DFT results

Hg2ZnS3 in Cmc21, holes
functional: HSE06 + SOC
thermoelectric power (TEP) at room temperature with doping of 1e+18 per cubic centimetre: 528 uV/K
thermoelectric power (TEP) at room temperature with doping of 1e+19 per cubic centimetre: 333 uV/K
thermoelectric power (TEP) at room temperature with doping of 1e+20 per cubic centimetre: 157 uV/K
thermoelectric power (TEP) at room temperature with doping of 1e+21 per cubic centimetre: 55 uV/K

HoH3 in P-3c1, electrons
functional: r2SCAN + SOC
remark: The undoped crystal's own electrons and holes change the coefficient by 10 μV/K or more up to 10¹⁹ per cm³ at 300 K, up to 10²⁰ at 600 K and up to 10²⁰ at 900 K, and the second set's often at heavier doping and lower temperature too. Those values, of which some even have their sign reversed, hang on the gap, and on giving electrons and holes the same relaxation time. r2SCAN usually makes a gap too narrow. In the DFT code and without spin-orbit coupling, HSE06 gives these bands a gap of 0.18 eV
thermoelectric power (TEP) at room temperature with doping of 1e+18 per cubic centimetre: 4 uV/K
thermoelectric power (TEP) at room temperature with doping of 1e+19 per cubic centimetre: -43 uV/K
thermoelectric power (TEP) at room temperature with doping of 1e+20 per cubic centimetre: -58 uV/K